* trigonal CrFeTe2 (P-3m1, #164): GGA-PBE electronic density of states near the Fermi level (within about 0.2 eV) 0.491 states/eV per atom, Fermi velocity averaged over the Fermi surface 3.768 10⁵ m/s, near-E_F spin polarization 67.29 %, largest local magnetic moment (spin contribution) 3.057 μ_B
* monoclinic Ta2WS6 (Cm, #8), sheet, thickness 1 layer: PBE+D3(BJ) electronic density of states near the Fermi level (within about 0.2 eV) 0.542 states/eV per atom
* GdN (Fm-3m), (110) surface, 10.4 Å film: GGA-PBEsol (remark: doubtful) electronic density of states near the Fermi level (within about 0.2 eV) 0.039 states/eV per atom, near-E_F spin polarization 96.85 %
* (11-20) hexagonal close-packed Lu surface, 6.9 Å slab: WC electronic density of states near the Fermi level (within about 0.2 eV) 1.740 states/eV per atom